DFT results

Formula; Space group; Case; Theory; Result
CuAu2Co; C2/m; -; WC; "density of states within about 0.2 eV of the Fermi energy 0.992 states/eV per atom; mean Fermi speed 2.672 10⁵ m/s; DOS spin polarization near E_F -71.60 %; largest on-site spin moment 1.744 μ_B"
TiMoN2; P-3m1; -; r²SCAN; "density of states within about 0.2 eV of the Fermi energy 0.326 states/eV per atom; mean Fermi speed 3.543 10⁵ m/s"
PdTaNbS6; -; sheet, +4% biaxial strain in its plane; optB86b-vdW; density of states within about 0.2 eV of the Fermi energy 0.118 states/eV per atom
NiPdSi2; Pmc2_1; -2% biaxial strain in the (100) plane; PBE; "density of states within about 0.2 eV of the Fermi energy 0.243 states/eV per atom; E_strained − E_unstrained 6.839 meV/atom; average in-plane stress (tensile positive) -3.832 GPa"